{"compound": "diffusion of the pair of substitutional P and a vacancy on Al sites along the Σ5 (210)[001] symmetric tilt grain boundary in L12 Al3Sc", "method": "RPBE", "remark": "not checked against measurements", "segregation energy from the same defect in bulk Al3Sc (negative if bound) [eV]": -1.50}
{"compound": "diffusion of the pair of substitutional Ti and a vacancy on Al sites along the coincidence interface of Al3Sc(111) with Ta-terminated WC-type TaN(0001)", "system": "surface cell ratio 1:4, misorientation 0°, ε1 = -1.6% and ε2 = -1.6% in TaN", "method": "r²SCAN", "remark": "this method missed its lab check; an idealized interface; not relaxed in its magnetic state", "segregation energy from the same defect in bulk Al3Sc (negative if bound) [eV]": 0.26}
{"compound": "diffusion of the pair of substitutional Cu and a vacancy on Al sites along the coincidence interface of Al3Sc(111) with Ti-terminated TiN(111)", "system": "surface cell ratio 1:4, misorientation 0°, ε1 = -3.4% and ε2 = -3.4% in TiN", "method": "RPBE", "remark": "the same calculation in r2SCAN missed its lab check; an idealized interface", "segregation energy from the same defect in bulk Al3Sc (negative if bound) [eV]": 0.46}